crystal & symmetry & case & method & remark & result \\
\hline
HfCdO$_{3}$ & R-3 & - & LDA & - & lowest optical phonon at the zone centre (negative if imaginary) 114.0 cm⁻¹ \\
FeCa$_{2}$O$_{3}$ & Immm & in the Sr$_{2}$FeO$_{3}$ lattice & r2SCAN & - & net moment 0.7 μB per atom \\
Nb$_{3}$HfO$_{6}$ & R-3 & - & MACE-MPA-0 (machine-learned potential) & - & bulk modulus 132 GPa \\
LaKO$_{2}$ & P6$_{3}$/mmc & - & MACE-MPA-0 (machine-learned potential) & - & lowest optical phonon at the zone centre (negative if imaginary) 35.01 cm⁻¹ \\
CoNiAgIr & Pmm2 & +1% uniaxial strain along [010], other dimensions held & SevenNet-l3i5 (machine-learned potential) & - & lowest optical phonon at the zone centre (negative if imaginary) 66.08 cm⁻¹ \\
Ga$_{2}$AlLa$_{3}$Sr$_{3}$Si$_{3}$ & C2 & - & r2SCAN & - & density 4.546 g/cm³; mean distance to the nearest neighbour 2.908 Å; lattice constant a 9.581 Å; lattice constant b 11.55 Å; lattice constant c 6.284 Å; β of the conventional cell 102.3 ° \\
Ru$_{2}$La$_{2}$GeSi & P4mm & - & PBEsol & - & resistivity at 300 K 50 μΩ cm \\
ErSF & P4/nmm & - & SevenNet-0 (machine-learned potential) & not the ground state & energy of formation -3.0 eV per atom \\